Simulation summary

Pd₂Ni₂TiHf₂As₄ in Pm by DFT-r2SCAN => n(Hf 5d) per atom summed over filled states 3.1, E_F-referenced center of mass of the occupied Hf 5d partial DOS -3.30 eV, n(Ti 3d) per atom summed over filled states 2.9, E_F-referenced center of mass of the occupied Ti 3d partial DOS -2.23 eV, n(Ni 3d) per atom summed over filled states 8.9, E_F-referenced center of mass of the occupied Ni 3d partial DOS -2.27 eV
C₄H₁₈N₂O₉P₂ in P1̄ by r²SCAN+rVV10 => n(C 2p) per atom summed over filled states 2.8, band center ε_2p − E_VBM of occupied C states -4.56 eV, n(H 1s) per atom summed over filled states 0.5, band center ε_1s − E_VBM of occupied H states -5.49 eV, n(P 3p) per atom summed over filled states 1.1, band center ε_3p − E_VBM of occupied P states -5.26 eV
AlZnAg₂La₄ in R3̄m by DFT-r2SCAN => n(La 5d) per atom summed over filled states 2.3, E_F-referenced center of mass of the occupied La 5d partial DOS -1.66 eV, n(La 4f) per atom summed over filled states 0.1, E_F-referenced center of mass of the occupied La 4f partial DOS -1.22 eV, n(Ag 4d) per atom summed over filled states 9.7, E_F-referenced center of mass of the occupied Ag 4d partial DOS -4.98 eV
La2Zr3Si4 in P21/c by DFT-r2SCAN => n(Si 3p) per atom summed over filled states 3.0, E_F-referenced center of mass of the occupied Si 3p partial DOS -2.38 eV
CuFeO₅P in Pnma by r²SCAN+U => n(O 2p) per atom summed over filled states 5.1, band center ε_2p − E_VBM of occupied O states -3.91 eV
La2Zn3Si in Fmmm by DFT-r2SCAN => n(La 5d) per atom summed over filled states 2.6, E_F-referenced center of mass of the occupied La 5d partial DOS -1.93 eV, n(La 4f) per atom summed over filled states 0.2, E_F-referenced center of mass of the occupied La 4f partial DOS -1.46 eV, n(Zn 3d) per atom summed over filled states 9.9, E_F-referenced center of mass of the occupied Zn 3d partial DOS -7.38 eV
CaCe2S2F4 in I4/mmm by DFT-r2SCAN => n(F 2p) per atom summed over filled states 5.6, band center ε_2p − E_VBM of occupied F states -6.64 eV
Zr₂Sc₃ in C2/m by DFT-r2SCAN => n(Sc 3d) per atom summed over filled states 1.8, E_F-referenced center of mass of the occupied Sc 3d partial DOS -0.93 eV, n(Zr 4d) per atom summed over filled states 3.2, E_F-referenced center of mass of the occupied Zr 4d partial DOS -1.28 eV